HSE06 run on Pb2HgS2I2 [C2/m] finished: calculated band gap Eg = 2.79 eV
HSE06 run on germanium-III, biaxially strained by +3% in the (100) plane, cell otherwise fixed finished: calculated band gap Eg = 0.71 eV